1. amorphous InGaZnO4 of low density (4.75 g/cm³), Zn atom (bonded to 4 O; 3.48 Å from the defect) at an O vacancy holding one H (charge -1; as H on metal; the missing O was bonded to 1 In, 1 Ga and 1 Zn; nearest metals Zn at 1.6 Å, Ga at 2.0 Å, In at 2.5 Å, Ga at 3.2 Å and Zn at 3.7 Å): r2SCAN (remark: not checked against measurements; a learned potential made the glass; metals trap two of the electrons, and in HSE06 such forms are almost never as stable as charge +1; without the cell's charged background, about 0.2 eV higher per unit of positive charge; with the core hole its sign may differ) Zn 1s BE shift (initial state only) vs. mean Zn BE of the defect-free film -0.01 eV, initial-state contribution to the Zn 1s binding energy shift, referenced to the same atom with no defect present -0.43 eV